Computed values

Task: estimate the PBEsol result for KRhSe$_{2}$ (space group P$\bar{3}$m1, No. 164).
Answer: hole eff. mass (directional harmonic avg.) 1.290 m₀, Hill shear modulus 30.92 GPa, Young's modulus (Voigt–Reuss–Hill average) 78.89 GPa, C11 114.9 GPa and C12 42.83 GPa

Task: estimate the r²SCAN result for the (11-20) surface of Al5P3AsSb (space group R3m) (8.0 Å film).
Answer: specific surface energy 0.78 J/m²

Q: What does r2SCAN+D4+SOC give for a Se-for-Br substitution in ThBrCl (space group P2$_{1}$/m, No. 11) (1 of 8 replaced)?
A: The DOS within ~0.4 eV of E$_{F}$ is 0.434 states/eV per atom.

Task: estimate the rev-vdW-DF2 result for a two-dimensional (2D) nanosheet of 2H-VS$_{2}$ (number of layers: 2).
Answer: cleavage energy 0.42 J/m²

Task: estimate the r²SCAN result for the (100) surface of Sr2CuCrO3S (space group P4/nmm) (7.7 Å film).
Answer: net spin moment 0.38 Bohr magnetons per atom

Q: What does r²SCAN give for the (10$\bar{1}$1) surface of Pd$_{2}$AuSn$_{4}$ (space group R$\bar{3}$m, No. 166) (film thickness 3.7 Å)?
A: The electron work function is 4.36 eV.

Q: What does HSE03 give for the (10$\bar{1}$0) surface of Ni$_{2}$Si (space group P$\bar{6}$2m, No. 189) (film thickness 5.5 Å)?
A: The DOS within ~0.2 eV of E$_{F}$ is 0.357 states/eV per atom.

Task: estimate the optB88-vdW result for a Re-for-Ti substitution in ZrTiSe$_{4}$ (space group P2/m, No. 10) (1 of 4 replaced) (remark: doubtful: it includes the strain energy of another functional's geometry).
Answer: energy of substitution 3.97 eV

Task: estimate the r²SCAN result for the neutral Nb vacancy in Hf$_{2}$ZrNbN$_{4}$ (space group P4/mmm, No. 123) (32-atom simulation cell).
Answer: DOS within ~0.4 eV of E$_{F}$ 0.332 states/eV per atom

Task: estimate the HSE06 result for the (010) surface of InGa$_{3}$PAs$_{3}$ (space group P1, No. 1) (film thickness 8.1 Å).
Answer: calculated E$_{gap}$ 1.74 eV

Task: estimate the r2SCAN+SOC result for the (100) surface of Ir$_{3}$CuZn$_{4}$ (space group I4/mmm, No. 139) (film thickness 6.3 Å).
Answer: electron work function 4.98 eV

Task: estimate the HSE06 result for the (001) surface of Ti$_{5}$Co$_{6}$Ni (space group Immm, No. 71) (film thickness 17.8 Å).
Answer: calculated E$_{gap}$ 0.00 eV

Task: estimate the PET-OMat-S (machine-learned potential) result for the (001) surface of NiCuTe (space group P4/nmm, No. 129) (film thickness 5.8 Å).
Answer: specific surface energy 0.41 J/m²

Q: What does PBEsol give for the (100) surface of KEuPdO$_{3}$ (space group C2/m, No. 12) (film thickness 6.3 Å)?
A: The highest spin moment of any atom is 6.226 Bohr magnetons.

Q: What does PBEsol give for the (110) surface of NbV$_{5}$W$_{4}$ (space group P4/mmm, No. 123) (film thickness 6.5 Å) (remark: doubtful)?
A: The DOS within ~0.2 eV of E$_{F}$ is 1.110 states/eV per atom.

Q: What does vdW-DF-C09 give for a neutral Mg-on-Pd antisite in MgPd2Ga (space group P4/mmm) (32-atom cell, from the pure elements) (remark: doubtful: it includes the strain energy of another functional's geometry)?
A: The E$_{form}$ is 1.26 eV.

Q: What does HSEsol give for a sheet of Po3Bi2 (space group R-3m) (3 layers)?
A: The valence band maximum below the vacuum level is 5.00 eV.

Q: What does HLE17 give for Ti$_{3}$Ir$_{2}$NiGa$_{3}$ (space group P$\bar{6}$2m, No. 189)?
A: The DOS within ~0.2 eV of E$_{F}$ is 0.475 states/eV per atom.

Task: estimate the r2SCAN+D3(BJ) result for the (110) surface of Zr$_{2}$NbIn (space group P4/mmm, No. 123) (film thickness 7.5 Å).
Answer: specific surface energy 1.98 J/m²

Task: estimate the PBEsol result for Cu substituting for Zn (site 1 of 3) in Mg2Zn3Se2Te3 (space group Cm) (1 in 9).
Answer: energy of substitution 1.05 eV

Q: What does PBEsol give for the (100) surface of Mn$_{3}$Fe$_{4}$ (space group I4mm, No. 107) (film thickness 4.9 Å) (remark: doubtful)?
A: The mean distance to the closest neighbouring atom is 2.369 Å, the film thickness t from the outermost nuclear positions is 4.035 Å and the min. internuclear distance is 2.288 Å.

Task: estimate the DD-r2SCANH result for Pb$_{4}$Hf$_{3}$TiO$_{12}$ (space group Pm, No. 6).
Answer: calculated widest band gap in the vicinity of the Fermi level 4.513 eV and calculated highest occupied to lowest unoccupied eigenvalue gap 4.513 eV

Q: What does N12 give for a Pt-for-Ta substitution in Ba$_{2}$LaTaO$_{6}$ (space group R$\bar{3}$, No. 148) (1 of 4 replaced)?
A: The net spin magnetization integrated over the cell is 1 Bohr magnetons and the highest spin moment of any atom is 0.401 Bohr magnetons.

Q: What does PBEsol give for a Zn-for-Fe substitution (next to 4 Fe and 4 Sn) in Fe$_{3}$Sn (space group Fm$\bar{3}$m, No. 225) (16.7% Zn doping)?
A: The DOS within ~0.4 eV of E$_{F}$ is 0.881 states/eV per atom, the DOS spin polarization near E$_{F}$ is -40.60 %, the net spin magnetization integrated over the cell is 11.01 Bohr magnetons and the highest spin moment of any atom is 2.310 Bohr magnetons.